First-principles data

Within SevenNet-0 (machine-learned potential), spinel CuTi2S4 [Fd-3m] is found to have a ΔE_f of -1.18 eV atom⁻¹.
Within PBE+D3(BJ), an isolated sheet of ordered Zr0.5Ti0.5SeTe [Pm] (2 monolayers) is found to have a calculated E_gap of 0.00 eV.
Within DFT (PBE), the (11-20) surface of LiInTe2 [P3m1] (film thickness 4.6 Å) is found to have an E_vac − E_CBM of 3.72 eV.
Within DFT (PBE), vacancy-ordered double perovskite Rb2SnBr6 [Fm-3m] is found to have a ΔE_f of -1.31 eV atom⁻¹.
CsRbCd2Br6 [Fm-3m] was studied in DFT (PBE) (remark: doubtful), where its hole conductivity effective mass (directional harmonic mean) equals 0.483 m0.
Within DFT (PBEsol), Ga2PSb [P3m1] is found to have an electronic density of states near the Fermi level (within about 0.4 eV) of 0.087 states/eV per atom.
The (001) surface of LiAlO2 [P41212] (film thickness 9.4 Å) was studied in revPBE+D3(BJ), where its calculated lowest direct band-gap energy E_dir equals 3.959 eV.
Within DFT (PBE), the (11-20) surface of rhombohedral Bi [R-3m] (4.6 Å film) is found to have an E_vac − E_F of 4.04 eV. In the lab, Bi (rhombohedral, R-3m) shows a work function of 4.34 eV.
A neutral missing Se atom (next to 3 Bi and 3 Ge) in GeBiSbSe4 [R3m] (28 atoms/cell) was studied in DFT-LDA, where its calculated E_gap (HOMO-LUMO) equals 0.149 eV.
A neutral missing Na atom (6-fold site) in Na3AlGeSe [Cc] (24 atoms/cell) was studied in DFT-LDA, where its net spin magnetic moment per cell equals 0.907 μB and its maximum local spin moment equals 0.129 μB.
BiSbTe3 [P2/m] was studied in PBE+D3(BJ), where its ΔE_f equals -0.18 eV atom⁻¹.
The (11-20) surface of ordered In0.6Ga0.4P0.4As0.6 [R3m] (film thickness 6.2 Å) was studied in r2SCAN meta-GGA, where its E_vac − E_CBM equals 4.56 eV.
Within mBJ, Cd3Ga2GeO8 [Cm] is found to have a calculated E_gap of 2.11 eV.
The (10-10) surface of 4H-ZnS [P63mc] (13.3 Å film) was studied in r2SCAN meta-GGA, where its ionization potential (IP) equals 6.07 eV. In experiments on ZnS (phase not stated), the ionisation energy is 7.6 eV.
A substitutional Ge impurity at the As site (site 6 of 6) in In3Ga2AlAs6 [P3m1] (on 1 of 18 sublattice sites) was studied in r2SCAN meta-GGA, where its calculated widest band gap in the vicinity of the Fermi level equals 0.353 eV and its calculated E_gap (HOMO-LUMO) equals 0.000 eV.
Within DFT (PBEsol), the (010) surface of MgZn2O3 [Imm2] (film thickness 9.7 Å) is found to have a surface energy γ of 1.07 J m⁻².
Within DFT (PBEsol), Be2Zn3O5 [Imm2] (remark: doubtful) is found to have a hole conductivity effective mass (directional harmonic mean) of 1.677 m0.
TiMo2S4 [C2/m] was studied in r2SCAN meta-GGA, where its volume per atom equals 16.5 Å^3/atom.
BiSbSeTe2 [R3m] was studied in HSEsol, where its calculated lowest direct band-gap energy E_dir equals 0.430 eV.
Within DFT (PBE), La3GdPt4Bi4 [P-43m] is found to have a calculated E_gap of 0.00 eV.
Within PBEsol+SOC, the (0001) surface of hcp Ru (film thickness 4.3 Å) is found to have an electronic density of states near the Fermi level (within about 0.2 eV) of 1.387 states/eV per atom.
Within DFT-LDA, the (010) surface of CoAs [Pnma] (film thickness 7.0 Å) (remark: doubtful: it includes the strain energy of another functional's geometry) is found to have a surface energy γ of 1.64 J m⁻².
The (001) surface of RhO2 [P42/mnm] (4.7 Å film) was studied in DFT (PBE), where its E_vac − E_F equals 5.36 eV.
Within DFT (PBE), the (010) surface of Ga2Al2N3As [Cm] (film thickness 5.1 Å) is found to have a surface energy γ of 0.74 J m⁻².
A substitutional N impurity at the O site (site 3 of 4) in LiTi2O4 [Imm2] (on 1 of 20 sublattice sites) was studied in r2SCAN meta-GGA (remark: doubtful: the average over energy may be far from the value at the Fermi level itself, and can even change the other way), where its electronic density of states near the Fermi level (within about 0.4 eV) equals 0.215 states/eV per atom.
A substitutional P impurity at the Se site (site 1 of 3) in TiPt2Se6 [P-3m1] (on 1 of 24 sublattice sites) was studied in PBE+D3(BJ), where its electronic density of states near the Fermi level (within about 0.4 eV) equals 0.307 states/eV per atom.
Within PBE+D3(BJ), a sheet of Sc2Te3 [R-3m] (1 layer) is found to have a CBM effective mass of 0.45 m0.
A neutral missing Cu atom in MgCu2ZrC2 [P4/mmm] (pure-element reservoirs, 24-atom supercell) was studied in revTPSS (remark: doubtful: it includes the strain energy of another functional's geometry), where its energy of formation equals 1.78 eV.
Within EAM (force field), the (11-20) surface of FeCoNi [P3m1] (film thickness 6.0 Å) is found to have a surface energy γ of 1.74 J m⁻².
Within DFT-LDA, Ba2IrO4 [I4/mmm] is found to have an electronic density of states near the Fermi level (within about 0.2 eV) of 0.490 states/eV per atom.
ordered Si0.875Ge0.125 [R3] was studied in LAK (remark: doubtful: it includes the strain energy of another functional's geometry), where its ΔE_f equals 0.30 eV atom⁻¹.
Ge2PBr [Pmn21] was studied in HSE06@PBE, where its calculated lowest direct band-gap energy E_dir equals 1.698 eV.